| Crystal | Case | Method | Remark | Distance between the attacked Hf and the leaving O [Å] | Hf–O distance (attacked atom to the molecule's O) [Å] | O(molecule)–H(transferred) distance [Å] | Distance between the leaving O and the transferred H [Å] |
|---|---|---|---|---|---|---|---|
| amorphous HfO2 | reaction Hf-O + H2O → Hf-OH + H-O of one molecule with one Hf-O bond, at one 2.21 Å bond picked as typical, with the attacked Hf bonded to 6 O, and the leaving O to 4 Hf at angles of 92°, 97° and 121° to the bond, in the product | r2SCAN+rVV10 | a learned potential made the glass; other bonds change too | 3.16 | 2.25 | 1.37 | 1.04 |